Calculated properties

Compound & Case & Method & Remark & Result \\
\hline
α-cristobalite SiO2(101) with 4.9 single silanols per nm² & gain peak (mostly the O-H stretch of OH bonded to Hf) in the infrared difference spectrum (after less before, reacting groups only, field normal to the surface, 20 cm-1 line width) of the step Hf-O-H* + SiH(NMe2)3 → Hf-O-SiH(NMe2)2* + HNMe2 (earlier: HfCl4 binds at O-H and loses Cl as HCl, then H2O replaces the grafted group's Cl with OH, releasing HCl (three times)), 1.6 nm² cell & r2SCAN+rVV10 & not checked against measurements; the product may have lower forms & IR intensity increase ΔI per cell, as one line of the same peak height 8.7 km/mol \\
gaseous Zr(OEt)2 & name: diethoxozirconium & G0W0@ωB97X-D3(BJ)//ωB97X-D3(BJ) & not checked against measurements; a ground state's spin is unsure; spin-contaminated & electron binding energy of occupied level 13, numbered downward from the highest with degenerate levels taken together 29.9 eV; electron binding energy of occupied level 14, numbered downward from the highest with degenerate levels taken together 36.7 eV; electron binding energy of occupied level 15, numbered downward from the highest with degenerate levels taken together 37.1 eV \\
single Ta adatom at an A step (with a square microfacet) of Ni(111) & - & transition-state theory on r2SCAN+rVV10 with RPBE's prefactor & this method missed its lab check on barriers; the adatom is metastable, as it's lower once it enters or rearranges the surface; only a scale, as the barrier is under 3 kT & per-path rate constant for adatom hopping on the terrace at 25 °C 5.5e+11 s⁻¹; per-path rate constant for adatom hopping on the terrace at 100 °C 7.5e+11 s⁻¹; per-path rate constant for adatom hopping on the terrace at 250 °C 1e+12 s⁻¹; per-path rate constant for adatom hopping on the terrace at 400 °C 1.3e+12 s⁻¹ \\
gas-phase protolysis Pt(MeCp)(CH3)3 + CH3CH(CH3)OH → Pt(CH3CH(CH3)O)(MeCp)(CH3)2 + CH4 & - & ωB97X-D3(BJ) & - & 298 K reaction entropy at 1 bar -57.7 J/(mol K) \\